Simulation summary

Crystal; System; Method; Remark; Standard Gibbs energy change at 25 °C [kJ/mol]
aqueous conversion of [Cd(C2H3O2)2(H2O)3] (pentagonal bipyramidal, singlet, ligand bound by 4 carboxyl O) to [Cd(C2H3O2)2(H2O)4] (octahedral, singlet, ligand bound by 2 carboxyl O); "balanced by liquid water; ligand, in any protonation state: acetate"; ωB97M-V/SMD//B3LYP-D4 with 12 explicit outer waters and a learned potential's vibrations; "not checked against measurements; unsure by about 10 kJ/mol"; 1.0